Formula  Case  Method  Remark  ΔE_B(O 1s, initial state) with respect to the pristine-film O average [eV]  Change in the atom's initial-state O 1s binding energy on introducing the defect [eV]
amorphous InGaZnO4  O atom (bonded to 1 In, 1 Ga and 1 Zn; 3.82 Å from the defect) at interstitial H (charge -1; as H on metal; nearest metals Ga at 1.6 Å, Zn at 1.8 Å, Zn at 2.9 Å, Ga at 3.1 Å and Zn at 3.5 Å)  r2SCAN  not checked against measurements; a learned potential made the glass; usually not the lowest form at this charge; includes a lasting rearrangement of the glass; without the cell's charged background, about 0.2 eV higher per unit of positive charge; with the core hole its sign may differ  -0.54  -0.10